Within r2SCAN+rVV10, a surface In atom (bonded to 5 O, and to S of the adsorbate; 1.4 Å below the adsorbate-free surface's top heavy atom; one of 2 alike) beside the adsorbed product of the step OH* + EtSH → SEt* + H2O on OH-terminated bixbyite In₂O₃(111) with a bridging OH density of 3.4 nm⁻² (coverage 0.56 per nm²) (remark: the product may have lower forms) is found to have a distance from In to its nearest bonded O neighbour of 2.14 angstrom, a maximum In–O bond length of 2.31 angstrom and a d(In–S_ads) of 2.69 angstrom.
Within r2SCAN+rVV10, a surface In atom (bonded to 4 O, and to Cl of the adsorbate; 1.1 Å below the adsorbate-free surface's top heavy atom) beside intact adsorbed Si2Cl6 on bare a-InGaZnO₄ (coverage 0.86 per nm²) (remark: one small patch, and a learned potential made the glass; at best metastable, as a reacted form is lower) is found to have a distance from In to its nearest bonded O neighbour of 1.97 angstrom, a maximum In–O bond length of 2.27 angstrom and a d(In–Cl_ads) of 2.74 angstrom.